First-principles data

a free-standing (101) film of 6 cation layers cut from tetragonal (P42/nmc) HfO2, indexed on a 3.6 × 3.6 × 5.2 Å cell, bare, doped with 1 La for Hf and 1 interstitial H per 45 Å² cell, dopants in the second cation layer by PBEsol on r2SCAN+rVV10 geometries (remark: not checked against measurements; the doped film is only metastable) => dissolution energy of hexagonal La2O3 together with H2O (displaced host cations form monoclinic HfO2) -0.359 eV per La, change in E_vac(dopant side) − E_vac(far side) due to doping 0.07 eV
unsupported (-111) nanosheet comprising 6 cationic layers of m-ZrO2 (P21/c), bare, doped with 1 La for Zr and 1 interstitial H per 44 Å² cell, dopants in the outermost cation layer by r2SCAN on r2SCAN+rVV10 geometries (remark: not checked against measurements) => dissolution energy of hexagonal La2O3 together with H2O (displaced host cations form monoclinic ZrO2) -1.715 eV per La, change in E_vac(dopant side) − E_vac(far side) due to doping -1.18 eV
t-Hf0.5Zr0.5O2 (101) slab in vacuum (P42/nmc, 6 cation layers), indexed on a 3.6 × 3.6 × 5.2 Å cell, Hf and Zr in alternate planes, bare, doped with 1 La for Hf and 1 interstitial H per 45 Å² cell, dopants in the second cation layer by one-shot HSE06 on r2SCAN+rVV10 orbitals and geometries (remark: not checked against measurements; the doped film is only metastable) => dissolution energy of hexagonal La2O3 together with H2O (displaced host cations form monoclinic HfO2) -0.235 eV per La